YHfAg6 (001) (P4mm, no. 99) by the study of adsorption in HSE06 (starting from r²SCAN's structures) => ΔE_O* (HSE06) 2.54 eV
Ba2AgBi (Fm-3m), neutral Ag vacancy, Ag-rich by r²SCAN+rVV10 => energy of formation 0.0 eV
wurtzite boron phosphide by the study of doping limits (r²SCAN+rVV10, against HSE06's band edges) => p-type pinning energy relative to the VBM -1.26 eV, n-type doping limit below the CBM -0.94 eV
Cd2SiO4 (cadmium orthosilicate) (R-3, no. 148) by r²SCAN+rVV10 => net magnetization 0.0 μB per atom